With r²SCAN, we obtain for AlCoHfIr (space group F-43m) an enthalpy of formation of -0.86 eV/atom.
With r²SCAN, we obtain for Ga3Sr3Zn2 (space group Cmcm) an enthalpy of formation of -0.42 eV/atom.
With r²SCAN, we obtain for CaHgLi (space group Cmcm) an enthalpy of formation of -0.43 eV/atom.
Calculations on AgAuCaSi2 (space group I-4m2) with r²SCAN yield an enthalpy of formation of -0.42 eV/atom.
Calculations on RbSrSbS4 (space group P21/m) with r2SCAN+rVV10 yield an enthalpy of formation of -1.21 eV/atom.
With r²SCAN, we obtain for AuIn3Zr4 (space group P4/mmm) an enthalpy of formation of -0.47 eV/atom.
With r²SCAN, we obtain for Nd3O10Os2 (space group C2/m) an enthalpy of formation of -2.48 eV/atom.
With r²SCAN, we obtain for CaHfN4Y2 (space group P2/m) an enthalpy of formation of -1.79 eV/atom.
Calculations on Ba2RhSn6 (space group P-3m1) with r²SCAN yield an enthalpy of formation of -0.54 eV/atom.
Calculations on AuCoMg2N (space group P4/mmm) with r²SCAN yield an enthalpy of formation of -0.46 eV/atom.
With r²SCAN, we obtain for AlCoFeIr (space group F-43m) an enthalpy of formation of -0.56 eV/atom.
With r²SCAN, we obtain for AlAu3Ca4 (space group Pmm2) an enthalpy of formation of -0.69 eV/atom.